Q: What does r²SCAN give for OsRuRh8 (P2/m) (-1% biaxial strain in the (100) plane)?
A: The maximum first-shell bond length around osmium is 2.690 Å and the strain along the (100) plane normal is 0.566 %.

Task: estimate the r²SCAN result for La₂OsRhSi₄ (No. 38) (+1% uniaxial strain along [100]).
Answer: maximum first-shell bond length around osmium 2.420 Å and mean transverse strain ε_trans -0.302 %

Q: What does r²SCAN give for LaOsAl₄ (No. 51) (+2.4% biaxial strain in the (010) plane)?
A: The maximum first-shell bond length around osmium is 2.632 Å and the strain along the (010) plane normal is -1.748 %.